Calculated properties

With HISS, we obtain for delafossite CuAlO2 (R-3m) (+2% biaxial strain in the (10-10) plane) a theoretical lowest direct bandgap of 4.671 eV.
Calculations on Ga3BAs4 (P-4m2) with HSE yield a theoretical lowest direct bandgap of 1.227 eV.
With r²SCAN, we obtain for Cu4Zn2Si2Se5S3 (P1) (+6.75% shear strain between [001] and [100]) a theoretical lowest direct bandgap of 1.233 eV.
With r²SCAN, we obtain for Al2Ga2P3N (R3m) a theoretical lowest direct bandgap of 0.687 eV.
Calculations on NaH3N3C3O3Cl (R3m) (-2.25% biaxial strain in the (0001) plane) with HSE yield a theoretical lowest direct bandgap of 6.585 eV.
With HSE06+D3(BJ), we obtain for cinnabar (HgS) a theoretical lowest direct bandgap of 2.182 eV. Experiment gives HgS (P3221) a band gap of 2.0 eV (α (cinnabar, hexagonal)).
With HSE, we obtain for CdZnMg2Te4 (Pm) (+2.4% biaxial strain in the (001) plane) a theoretical lowest direct bandgap of 2.134 eV.
Calculations on IrNaS2 (R3m) with evGW0@r²SCAN yield a theoretical lowest direct bandgap of 1.880 eV.
With rSCAN, we obtain for CdBa4Te5 (I4/mmm) a theoretical lowest direct bandgap of 1.239 eV.
With revM11, we obtain for Cs2Se (Fm-3m) (on the lattice of Cs2S) a theoretical lowest direct bandgap of 6.570 eV.
Calculations on B2PN (I-42d) with DD-r²SCANH yield a theoretical lowest direct bandgap of 3.503 eV.
With r²SCAN0, we obtain for InTlRb2O4 (P2/m) (-2% biaxial strain in the (010) plane) a theoretical lowest direct bandgap of 3.777 eV.